Au2Sc (space group I4/mmm, #139)
functional: DFT (PBEsol)
ρ: 13.63 g cm⁻³
mean distance to the closest neighbouring atom: 2.850 Å
unit cell dimension a: 3.508 Å
lattice constant c: 8.691 Å
avg. NN distance at the Au site (10 neighbors): 2.880 Å
measured: a = 3.508, c = 8.725 Å (MoSi2 type)